Task: estimate the rev-vdW-DF2 result for NH2NH(ad) on a Ru(10-15) slab preloaded with 1.8 C5H4Et groups per nm² (surface cell area 1.69 nm²).
Answer: sum of net atomic Bader charges over the adsorbate -0.33 e, ΔΦ_ads -0.28 eV and highest harmonic wavenumber of the adsorbate 3347 cm^-1

Task: estimate the rev-vdW-DF2 result for SiH2CH3 adsorbed on (100)-oriented, Co/Si-terminated CoSi after prior adsorption of 8.5 Cl atoms per nm² (surface cell area 1.17 nm²) (remark: the surface itself rearranges; the layer rearranges into a higher form than its reference, and a lower one may exist).
Answer: sum of net atomic Bader charges over the adsorbate 0.23 e, ΔΦ_ads -0.23 eV and highest harmonic wavenumber of the adsorbate 3088 cm^-1

Task: estimate the rev-vdW-DF2 result for Rh(CH2CHCH2)/Rh(100).
Answer: sum of net atomic Bader charges over the adsorbate -0.07 e, ΔWF on adsorption, 1.16 nm² per adsorbate -0.59 eV and highest harmonic wavenumber of the adsorbate 3004 cm^-1

Task: estimate the rev-vdW-DF2 result for OC(O)CFO/Ir(100).
Answer: sum of net atomic Bader charges over the adsorbate -0.55 e, ΔWF on adsorption, 1.19 nm² per adsorbate 0.27 eV and highest harmonic wavenumber of the adsorbate 1829 cm^-1

Task: estimate the rev-vdW-DF2 result for SiH3Cl adsorbed on Si-terminated NiSi2(111) precovered with 1.7 PF3 per nm² (1.15 nm² cell).
Answer: sum of net atomic Bader charges over the adsorbate -0.02 e, ΔΦ_ads -0.05 eV and highest harmonic wavenumber of the adsorbate 2191 cm^-1

Task: estimate the rev-vdW-DF2 result for CH2NH2 adsorbed on the (110) facet of Mo5Si3 with Si as the terminating layer.
Answer: sum of net atomic Bader charges over the adsorbate -0.27 e, ΔWF on adsorption, 1.01 nm² per adsorbate -0.62 eV and highest harmonic wavenumber of the adsorbate 3407 cm^-1

Q: What does rev-vdW-DF2 give for COOH adsorbed on Si/Ti-terminated Ti5Si3(0001) (remark: the program warned about an electronic state)?
A: The sum of net atomic Bader charges over the adsorbate is -1.50 e, the ΔWF on adsorption, 1.44 nm² per adsorbate is -0.14 eV and the highest harmonic wavenumber of the adsorbate is 3639 cm^-1.

Task: estimate the rev-vdW-DF2 result for atomic H adsorbed on Ni/Si-terminated NiSi(111) precovered with 1.9 Me-amd per nm² (1.54 nm² cell, Me-amd: N,N'-dimethylacetamidinate) (remark: the search may have missed a lower arrangement of the layer).
Answer: sum of net atomic Bader charges over the adsorbate -0.65 e, ΔΦ_ads 0.00 eV and highest harmonic wavenumber of the adsorbate 1990 cm^-1

Q: What does rev-vdW-DF2 give for Ru/Si-terminated CsCl-type RuSi(110) precovered with 7.2 Cl per nm², with SiH2Cl2 adsorbed (surface cell area 0.97 nm²) (remark: the layer rearranges into a higher form than its reference, and a lower one may exist)?
A: The sum of net atomic Bader charges over the adsorbate is 0.08 e, the ΔΦ_ads is 0.02 eV and the highest harmonic wavenumber of the adsorbate is 1748 cm^-1.

Task: estimate the rev-vdW-DF2 result for Sc(CH3C(O)CHC(CH2)O)(acac) adsorbed on Sc/Si-terminated ScSi(010) (axes c < a < b) (acac: acetylacetonate).
Answer: sum of net atomic Bader charges over the adsorbate -1.53 e, ΔWF on adsorption, 1.6 nm² per adsorbate -0.06 eV and highest harmonic wavenumber of the adsorbate 3112 cm^-1

Task: estimate the rev-vdW-DF2 result for CH3* on Si-terminated tetragonal MoSi2(112) with Mo* preadsorbed at 19.4 nm⁻² (surface cell area 1.24 nm²) (remark: the surface itself rearranges; the layer rearranges into a lower form than its reference).
Answer: sum of net atomic Bader charges over the adsorbate -0.47 e, ΔΦ_ads 0.07 eV and highest harmonic wavenumber of the adsorbate 2998 cm^-1

Q: What does r2SCAN+rVV10 give for EtOH adsorbed on hydroxylated monoclinic ZrO2(-111), with 2.3 terminal OH, 2.3 bridging OH and 2.3 H2O per nm² (coverage 0.75 × 10¹⁴ cm⁻², molecular state)?
A: The adsorbate charge state from Bader charge analysis (net charge, electron gain negative) is 0.04 e and the vacuum level shift upon adsorption is -0.51 eV.

Q: What does rev-vdW-DF2 give for atomic Mo on Mo3Si(110), Si termination, precovered by 5.9 Si per nm² (surface cell area 1.35 nm²) (remark: the surface itself rearranges)?
A: The sum of net atomic Bader charges over the adsorbate is 0.13 e, the ΔΦ_ads is -0.11 eV and the highest harmonic wavenumber of the adsorbate is 230 cm^-1.

Q: What does rev-vdW-DF2 give for AlH3(N(CH3)3) adsorbed on Al-terminated θ-CuAl2(001) precovered with 2.2 Me-amd per nm² (1.83 nm² cell, Me-amd: N,N'-dimethylacetamidinate) (remark: the layer has a lower arrangement that the search missed)?
A: The sum of net atomic Bader charges over the adsorbate is -0.72 e, the ΔΦ_ads is -0.18 eV and the highest harmonic wavenumber of the adsorbate is 3045 cm^-1.

Q: What does rev-vdW-DF2 give for AlI3_ad on the RhAl(110) facet terminated by both Al and Rh and already bearing CH2CHCH2 at a surface density of 3.0 nm⁻² (surface cell area 1.01 nm²)?
A: The sum of net atomic Bader charges over the adsorbate is 0.04 e, the ΔΦ_ads is 1.11 eV and the highest harmonic wavenumber of the adsorbate is 325 cm^-1.

Task: estimate the r2SCAN+rVV10 result for dicobalt hexacarbonyl tert-butylacetylene adsorbed on fluorinated rutile SnO2(110), with 4.7 terminal F and 4.7 bridging F per nm² (coverage 0.78 × 10¹⁴ cm⁻², molecular state) (remark: the gap nearly closes, so it's sensitive to the cell and method).
Answer: adsorbate charge state from Bader charge analysis (net charge, electron gain negative) 0.83 e, vacuum level shift upon adsorption -2.80 eV and size of the Hirshfeld-partitioned spin moment on the adsorbed species 0.83 μ_B

Q: What does rev-vdW-DF2 give for AlCl3 adsorbed on (110)-oriented, Al/Ir-terminated IrAl after prior adsorption of 7.8 Cl atoms per nm² (surface cell area 1.02 nm²) (remark: an adsorbed state may be short-lived; it may split as it lands)?
A: The sum of net atomic Bader charges over the adsorbate is 0.08 e, the ΔΦ_ads is 0.74 eV and the highest harmonic wavenumber of the adsorbate is 470 cm^-1.

Q: What does rev-vdW-DF2 give for Ti(N(CH3)2)2Cl adsorbed on Al-terminated Al3Ti(110) precovered with 8.6 C per nm² (surface cell area 1.4 nm²) (remark: the surface itself rearranges; the layer rearranges into a higher form than its reference, and a lower one may exist; an adsorbed state may be short-lived; the layer has a lower arrangement that the search missed; may include a further rebuilding of the surface)?
A: The sum of net atomic Bader charges over the adsorbate is -0.83 e, the ΔΦ_ads is -0.52 eV and the highest harmonic wavenumber of the adsorbate is 3001 cm^-1.

Q: What does r2SCAN+rVV10 give for aniline adsorbed on bare diamond(100), with symmetric dimers (2×1) (coverage 0.99 × 10¹⁴ cm⁻², molecular state)?
A: The adsorbate charge state from Bader charge analysis (net charge, electron gain negative) is 0.22 e and the vacuum level shift upon adsorption is -0.95 eV.

Task: estimate the rev-vdW-DF2 result for OH adsorbed on Mo(321) precovered with 10.8 F per nm² (1.11 nm² cell).
Answer: sum of net atomic Bader charges over the adsorbate -0.56 e, ΔΦ_ads 0.00 eV and highest harmonic wavenumber of the adsorbate 3463 cm^-1

Q: What does rev-vdW-DF2 give for AlH3(N(CH3)3) adsorbed on Al/Ni-terminated NiAl(110) precovered with 1.2 iPr-dad per nm² (1.64 nm² cell, iPr-dad: 1,4-diisopropyl-1,4-diazabutadiene)?
A: The sum of net atomic Bader charges over the adsorbate is 0.37 e, the ΔΦ_ads is -0.55 eV and the highest harmonic wavenumber of the adsorbate is 3054 cm^-1.

Q: What does rev-vdW-DF2 give for Ru(CO)5/RuAl(100) (Al termination, CO precoverage 6.2 nm⁻²) (surface cell area 1.61 nm²)?
A: The sum of net atomic Bader charges over the adsorbate is -3.93 e, the ΔΦ_ads is 0.37 eV and the highest harmonic wavenumber of the adsorbate is 2036 cm^-1.

Q: What does r2SCAN+rVV10 give for CF2/GaN(0001), H on 3/4 of the outermost Ga atoms (coverage 0.95 × 10¹⁴ cm⁻², molecular state) (remark: the slab has an unscreened polarization field; at best metastable, as a reacted form is lower in r2SCAN+rVV10)?
A: The adsorbate charge state from Bader charge analysis (net charge, electron gain negative) is 0.08 e and the vacuum level shift upon adsorption is -0.69 eV.

Task: estimate the r2SCAN+rVV10 result for ClF3 adsorbed on Si(110)-(1×1)-H with monolayer H termination of the top Si atoms (coverage 0.80 × 10¹⁴ cm⁻², molecular state) (remark: at best metastable, as a reacted form is lower in r2SCAN+rVV10).
Answer: adsorbate charge state from Bader charge analysis (net charge, electron gain negative) -0.22 e and vacuum level shift upon adsorption 0.59 eV